Ti4C3Bi in R-3m, neutral Ti vacancy (6-fold site), 32-atom cell, from the pure elements | r²SCAN | energy of formation 6.69 eV
hexagonal In4Pd2Sc3 in P-6, neutral Sc-on-Pd antisite (Sc_Pd) (next to 3 In and 6 Sc), 27-atom simulation cell, with respect to the elemental phases | HSE06 (remark: doubtful: it includes the strain energy of another functional's geometry) | energy of formation 3.47 eV